DFT results

## Ba2NiO4 (space group I4/mmm)
r2SCAN results
formation energy: -2.1 eV/atom